First-principles data

| Compound | Case | Method | Remark | Result |
|---|---|---|---|---|
| gas-phase reaction LaEt3 + NH3 → LaEt2(NH2) + C2H6 | - | transition-state theory on ωB97M-V//PBE0-D3(BJ) | not checked against measurements; the reactants first form a complex; the barrier from the reactants' complex may be much higher | log10 of the pseudo-first-order rate constant in s⁻¹ at 100 Pa of co-reactant and 200 °C 5.9; log10 of the pseudo-first-order rate constant in s⁻¹ at 100 Pa of co-reactant and 300 °C 5.4; log10 of the pseudo-first-order rate constant in s⁻¹ at 100 Pa of co-reactant and 400 °C 5.2 |
| gas-phase reaction V(OiPr)4 + NH3 → V(NH2)(OiPr)3 + iPrOH | - | transition-state theory on PBE0-D3(BJ) | not checked against measurements; the barrier from the reactants' complex may be much higher | log10 of the pseudo-first-order rate constant in s⁻¹ at 100 Pa of co-reactant and 200 °C -5.6; log10 of the pseudo-first-order rate constant in s⁻¹ at 100 Pa of co-reactant and 300 °C -4.3; log10 of the pseudo-first-order rate constant in s⁻¹ at 100 Pa of co-reactant and 400 °C -3.3 |
| gas-phase reaction ZnH2 + NH3 → ZnH(NH2) + H2 | - | transition-state theory on CCSD(T)//PBE0-D3(BJ) | not checked against measurements; the barrier from the reactants' complex may be much higher | log10 of the pseudo-first-order rate constant in s⁻¹ at 100 Pa of co-reactant and 200 °C -6.5; log10 of the pseudo-first-order rate constant in s⁻¹ at 100 Pa of co-reactant and 300 °C -4.5; log10 of the pseudo-first-order rate constant in s⁻¹ at 100 Pa of co-reactant and 400 °C -3.2 |
| the gas-phase reaction SiH2(NHtBu)2 + H2O → SiH2(NHtBu)(OH) + tBuNH2 | - | transition-state theory on ωB97M-V//PBE0-D3(BJ) | not checked against measurements; the barrier from the reactants' complex may be much higher | log10 of the pseudo-first-order rate constant in s⁻¹ at 100 Pa of co-reactant and 200 °C -6.4; log10 of the pseudo-first-order rate constant in s⁻¹ at 100 Pa of co-reactant and 300 °C -4.9; log10 of the pseudo-first-order rate constant in s⁻¹ at 100 Pa of co-reactant and 400 °C -3.9 |
| gas-phase reaction TiCp2Me2 + NH3 → TiCp2Me(NH2) + CH4 | - | transition-state theory on CCSD(T)//PBE0-D3(BJ) | not checked against measurements; the barrier from the reactants' complex may be much higher | log10 of the pseudo-first-order rate constant in s⁻¹ at 100 Pa of co-reactant and 200 °C -12.3; log10 of the pseudo-first-order rate constant in s⁻¹ at 100 Pa of co-reactant and 300 °C -9.8; log10 of the pseudo-first-order rate constant in s⁻¹ at 100 Pa of co-reactant and 400 °C -8.0 |
| gas-phase reaction SiCl4 + H2O → SiCl3(OH) + HCl | - | transition-state theory on r²SCAN-D4//PBE0-D3(BJ) | not checked against measurements; the barrier from the reactants' complex may be much higher | log10 of the pseudo-first-order rate constant in s⁻¹ at 100 Pa of co-reactant and 200 °C -5.6; log10 of the pseudo-first-order rate constant in s⁻¹ at 100 Pa of co-reactant and 300 °C -4.0; log10 of the pseudo-first-order rate constant in s⁻¹ at 100 Pa of co-reactant and 400 °C -2.9 |
| the gas-phase reaction Mg(OEt)2 + NH3 → Mg(NH2)(OEt) + EtOH | - | transition-state theory on PBE0-D3(BJ) | not checked against measurements; the saddle lies below the separated products; the reactants first form a complex; the barrier from the reactants' complex may be much higher | log10 of the pseudo-first-order rate constant in s⁻¹ at 100 Pa of co-reactant and 200 °C 2.2; log10 of the pseudo-first-order rate constant in s⁻¹ at 100 Pa of co-reactant and 300 °C 3.3; log10 of the pseudo-first-order rate constant in s⁻¹ at 100 Pa of co-reactant and 400 °C 4.2 |
| gas-phase reaction SiPh(OMe)3 + HF → SiF(OMe)3 + C6H6 | - | transition-state theory on CCSD(T)//PBE0-D3(BJ) | not checked against measurements; the barrier from the reactants' complex may be much higher | log10 of the pseudo-first-order rate constant in s⁻¹ at 100 Pa of co-reactant and 200 °C -12.6; log10 of the pseudo-first-order rate constant in s⁻¹ at 100 Pa of co-reactant and 300 °C -10.1; log10 of the pseudo-first-order rate constant in s⁻¹ at 100 Pa of co-reactant and 400 °C -8.2 |
| gas-phase reaction Ga(NMe2)3 + HF → GaF(NMe2)2 + HNMe2 | - | transition-state theory on ωB97M(2)//PBE0-D3(BJ) | not checked against measurements; the reactants first form a complex; the barrier from the reactants' complex may be much higher | log10 of the pseudo-first-order rate constant in s⁻¹ at 100 Pa of co-reactant and 300 °C 6.6; log10 of the pseudo-first-order rate constant in s⁻¹ at 100 Pa of co-reactant and 400 °C 6.0 |
| gas-phase reaction Sn(tBu)(NMe2)3 + H2O → Sn(NMe2)3(OH) + isobutane | - | transition-state theory on r²SCAN-D4//PBE0-D3(BJ) | not checked against measurements; the barrier from the reactants' complex may be much higher | log10 of the pseudo-first-order rate constant in s⁻¹ at 100 Pa of co-reactant and 200 °C -12.2; log10 of the pseudo-first-order rate constant in s⁻¹ at 100 Pa of co-reactant and 300 °C -9.6; log10 of the pseudo-first-order rate constant in s⁻¹ at 100 Pa of co-reactant and 400 °C -7.8 |
| gas-phase reaction Mo(NtBu)2(NMe2)2 + H2O → Mo(NtBu)2(NMe2)(OH) + HNMe2 | - | transition-state theory on ωB97M(2)//PBE0-D3(BJ) | not checked against measurements; the barrier from the reactants' complex may be much higher | log10 of the pseudo-first-order rate constant in s⁻¹ at 100 Pa of co-reactant and 200 °C 0.3; log10 of the pseudo-first-order rate constant in s⁻¹ at 100 Pa of co-reactant and 300 °C 0.6; log10 of the pseudo-first-order rate constant in s⁻¹ at 100 Pa of co-reactant and 400 °C 0.8 |
| the gas-phase reaction SeMe2 + NH3 → SeMe(NH2) + CH4 | - | transition-state theory on ωB97M(2)//ωB97M-V | not checked against measurements; the program warned about an electronic state; the barrier from the reactants' complex may be much higher | log10 of the pseudo-first-order rate constant in s⁻¹ at 100 Pa of co-reactant and 200 °C -38.2; log10 of the pseudo-first-order rate constant in s⁻¹ at 100 Pa of co-reactant and 300 °C -30.9; log10 of the pseudo-first-order rate constant in s⁻¹ at 100 Pa of co-reactant and 400 °C -25.8 |
| the gas-phase reaction AlEt2Cl + H2O → AlEtCl(OH) + C2H6 | - | transition-state theory on CCSD(T)//PBE0-D3(BJ) | not checked against measurements; the reactants first form a complex; the barrier from the reactants' complex may be much higher | log10 of the pseudo-first-order rate constant in s⁻¹ at 100 Pa of co-reactant and 200 °C 3.1; log10 of the pseudo-first-order rate constant in s⁻¹ at 100 Pa of co-reactant and 300 °C 3.0; log10 of the pseudo-first-order rate constant in s⁻¹ at 100 Pa of co-reactant and 400 °C 2.9 |
| gas-phase reaction AsMe3 + NH3 → AsMe2(NH2) + CH4 | - | transition-state theory on ωB97M(2)//PBE0-D3(BJ) | not checked against measurements; the barrier from the reactants' complex may be much higher | log10 of the pseudo-first-order rate constant in s⁻¹ at 100 Pa of co-reactant and 200 °C -25.9; log10 of the pseudo-first-order rate constant in s⁻¹ at 100 Pa of co-reactant and 300 °C -20.8; log10 of the pseudo-first-order rate constant in s⁻¹ at 100 Pa of co-reactant and 400 °C -17.1 |
| the gas-phase reaction AlH3 + H2S → AlH2(SH) + H2 | - | transition-state theory on ωB97M(2)//PBE0-D3(BJ) | not checked against measurements; the barrier from the reactants' complex may be much higher | log10 of the pseudo-first-order rate constant in s⁻¹ at 100 Pa of co-reactant and 200 °C 2.4; log10 of the pseudo-first-order rate constant in s⁻¹ at 100 Pa of co-reactant and 300 °C 2.6; log10 of the pseudo-first-order rate constant in s⁻¹ at 100 Pa of co-reactant and 400 °C 2.8 |
| gas-phase reaction VEt4 + NH3 → VEt3(NH2) + C2H6 | - | transition-state theory on r²SCAN-D4//PBE0-D3(BJ) | not checked against measurements; the barrier from the reactants' complex may be much higher | log10 of the pseudo-first-order rate constant in s⁻¹ at 100 Pa of co-reactant and 200 °C -5.0; log10 of the pseudo-first-order rate constant in s⁻¹ at 100 Pa of co-reactant and 300 °C -3.8; log10 of the pseudo-first-order rate constant in s⁻¹ at 100 Pa of co-reactant and 400 °C -2.9 |
| gas-phase reaction CoCp(chd) + NH3 → Co(NH2)(chd) + CpH | chd: 1,3-cyclohexadiene | transition-state theory on ωB97M(2)//PBE0-D3(BJ) | not checked against measurements; the saddle lies below the separated products; far from the other functionals; a ground state's spin is unsure; the products need a change of spin; the barrier from the reactants' complex may be much higher | log10 of the pseudo-first-order rate constant in s⁻¹ at 100 Pa of co-reactant and 200 °C -30.4; log10 of the pseudo-first-order rate constant in s⁻¹ at 100 Pa of co-reactant and 300 °C -23.4; log10 of the pseudo-first-order rate constant in s⁻¹ at 100 Pa of co-reactant and 400 °C -19.2 |
| gas-phase reaction AlH3 + NH3 → AlH2(NH2) + H2 | - | transition-state theory on r²SCAN-D4//PBE0-D3(BJ) | not checked against measurements; the barrier from the reactants' complex may be much higher | log10 of the pseudo-first-order rate constant in s⁻¹ at 100 Pa of co-reactant and 200 °C 5.3; log10 of the pseudo-first-order rate constant in s⁻¹ at 100 Pa of co-reactant and 300 °C 5.0; log10 of the pseudo-first-order rate constant in s⁻¹ at 100 Pa of co-reactant and 400 °C 4.8 |
| gas-phase reaction Sn(OMe)4 + H2S → Sn(OMe)3(SH) + MeOH | - | transition-state theory on r²SCAN-D4//PBE0-D3(BJ) | not checked against measurements; the reactants first form a complex; the barrier from the reactants' complex may be much higher | log10 of the pseudo-first-order rate constant in s⁻¹ at 100 Pa of co-reactant and 200 °C 4.1; log10 of the pseudo-first-order rate constant in s⁻¹ at 100 Pa of co-reactant and 300 °C 3.8; log10 of the pseudo-first-order rate constant in s⁻¹ at 100 Pa of co-reactant and 400 °C 3.6 |
| gas-phase reaction Ru(acac)3 + H2O → Ru(OH)(acac)2 + Hacac | acac: acetylacetonato | transition-state theory on ωB97M-V//PBE0-D3(BJ) | not checked against measurements; the saddle lies below the separated products; the barrier from the reactants' complex may be much higher | log10 of the pseudo-first-order rate constant in s⁻¹ at 100 Pa of co-reactant and 200 °C -7.4; log10 of the pseudo-first-order rate constant in s⁻¹ at 100 Pa of co-reactant and 300 °C -5.7; log10 of the pseudo-first-order rate constant in s⁻¹ at 100 Pa of co-reactant and 400 °C -4.5 |
| the gas-phase reaction SiHMe(OEt)2 + HF → SiHF(OEt)2 + CH4 | - | transition-state theory on CCSD(T)//PBE0-D3(BJ) | not checked against measurements; the barrier from the reactants' complex may be much higher | log10 of the pseudo-first-order rate constant in s⁻¹ at 100 Pa of co-reactant and 200 °C -13.9; log10 of the pseudo-first-order rate constant in s⁻¹ at 100 Pa of co-reactant and 300 °C -11.1; log10 of the pseudo-first-order rate constant in s⁻¹ at 100 Pa of co-reactant and 400 °C -9.2 |
| the gas-phase reaction FeCp2 + NH3 → FeCp(NH2) + CpH | - | transition-state theory on ωB97M(2)//PBE0-D3(BJ) | not checked against measurements; the saddle lies below the separated products; far from the other functionals; the products need a change of spin; the barrier from the reactants' complex may be much higher | log10 of the pseudo-first-order rate constant in s⁻¹ at 100 Pa of co-reactant and 200 °C -33.5; log10 of the pseudo-first-order rate constant in s⁻¹ at 100 Pa of co-reactant and 300 °C -26.9; log10 of the pseudo-first-order rate constant in s⁻¹ at 100 Pa of co-reactant and 400 °C -22.3 |
| gas-phase reaction Si(NMe2)4 + HF → SiF(NMe2)3 + HNMe2 | - | transition-state theory on ωB97M(2)//PBE0-D3(BJ) | not checked against measurements; the barrier from the reactants' complex may be much higher | log10 of the pseudo-first-order rate constant in s⁻¹ at 100 Pa of co-reactant and 200 °C -1.3; log10 of the pseudo-first-order rate constant in s⁻¹ at 100 Pa of co-reactant and 300 °C -0.7; log10 of the pseudo-first-order rate constant in s⁻¹ at 100 Pa of co-reactant and 400 °C -0.2 |
| gas-phase reaction TiF4 + H2 → TiHF3 + HF | - | transition-state theory on ωB97M-V//PBE0-D3(BJ) | not checked against measurements; the saddle lies below the separated products | log10 of the pseudo-first-order rate constant in s⁻¹ at 100 Pa of co-reactant and 200 °C -15.1; log10 of the pseudo-first-order rate constant in s⁻¹ at 100 Pa of co-reactant and 300 °C -11.6; log10 of the pseudo-first-order rate constant in s⁻¹ at 100 Pa of co-reactant and 400 °C -9.2 |
| the gas-phase reaction SnMe4 + H2S → SnMe3(SH) + CH4 | - | transition-state theory on CCSD(T)//PBE0-D3(BJ) | not checked against measurements; the barrier from the reactants' complex may be much higher | log10 of the pseudo-first-order rate constant in s⁻¹ at 100 Pa of co-reactant and 200 °C -14.2; log10 of the pseudo-first-order rate constant in s⁻¹ at 100 Pa of co-reactant and 300 °C -11.1; log10 of the pseudo-first-order rate constant in s⁻¹ at 100 Pa of co-reactant and 400 °C -8.9 |
| gas-phase reaction La(OtBu)3 + NH3 → La(NH2)(OtBu)2 + tBuOH | - | transition-state theory on ωB97M(2)//PBE0-D3(BJ) | not checked against measurements; the saddle lies below the separated products; the reactants first form a complex; the barrier from the reactants' complex may be much higher | log10 of the pseudo-first-order rate constant in s⁻¹ at 100 Pa of co-reactant and 200 °C -0.7; log10 of the pseudo-first-order rate constant in s⁻¹ at 100 Pa of co-reactant and 300 °C 1.1; log10 of the pseudo-first-order rate constant in s⁻¹ at 100 Pa of co-reactant and 400 °C 2.4 |
| gas-phase reaction TiCp2Me2 + NH3 → TiCpMe2(NH2) + CpH | - | transition-state theory on ωB97M-V//PBE0-D3(BJ) | not checked against measurements; the barrier from the reactants' complex may be much higher | log10 of the pseudo-first-order rate constant in s⁻¹ at 100 Pa of co-reactant and 200 °C -13.0; log10 of the pseudo-first-order rate constant in s⁻¹ at 100 Pa of co-reactant and 300 °C -10.2; log10 of the pseudo-first-order rate constant in s⁻¹ at 100 Pa of co-reactant and 400 °C -8.2 |
| the gas-phase reaction Sc(OMe)3 + H2O → Sc(OH)(OMe)2 + MeOH | - | transition-state theory on CCSD(T)//PBE0-D3(BJ) | not checked against measurements; the saddle lies below the separated products; the reactants first form a complex; the barrier from the reactants' complex may be much higher; at the collision or kT/h limit | log10 of the pseudo-first-order rate constant in s⁻¹ at 100 Pa of co-reactant and 400 °C 6.9 |
| the gas-phase reaction BiMe3 + NH3 → BiMe2(NH2) + CH4 | - | transition-state theory on CCSD(T)//PBE0-D3(BJ) | not checked against measurements; the barrier from the reactants' complex may be much higher | log10 of the pseudo-first-order rate constant in s⁻¹ at 100 Pa of co-reactant and 200 °C -17.4; log10 of the pseudo-first-order rate constant in s⁻¹ at 100 Pa of co-reactant and 300 °C -13.7; log10 of the pseudo-first-order rate constant in s⁻¹ at 100 Pa of co-reactant and 400 °C -11.2 |
| gas-phase reaction AlMe2Cl + NH3 → AlMeCl(NH2) + CH4 | - | transition-state theory on ωB97M-V//PBE0-D3(BJ) | not checked against measurements; the barrier from the reactants' complex may be much higher | log10 of the pseudo-first-order rate constant in s⁻¹ at 100 Pa of co-reactant and 200 °C 0.0; log10 of the pseudo-first-order rate constant in s⁻¹ at 100 Pa of co-reactant and 300 °C 0.4; log10 of the pseudo-first-order rate constant in s⁻¹ at 100 Pa of co-reactant and 400 °C 0.8 |
| gas-phase reaction InCl3 + HF → InFCl2 + HCl | - | transition-state theory on ωB97M-V | not checked against measurements; the saddle lies below the separated products; the barrier from the reactants' complex may be much higher | log10 of the pseudo-first-order rate constant in s⁻¹ at 100 Pa of co-reactant and 200 °C 1.7; log10 of the pseudo-first-order rate constant in s⁻¹ at 100 Pa of co-reactant and 300 °C 2.6; log10 of the pseudo-first-order rate constant in s⁻¹ at 100 Pa of co-reactant and 400 °C 2.7 |
| gas-phase reaction Mg(NMe2)2 + NH3 → Mg(NH2)(NMe2) + HNMe2 | - | transition-state theory on ωB97M-V//PBE0-D3(BJ) | not checked against measurements; the saddle lies below the separated products; the reactants first form a complex; the barrier from the reactants' complex may be much higher | log10 of the pseudo-first-order rate constant in s⁻¹ at 100 Pa of co-reactant and 400 °C 6.8 |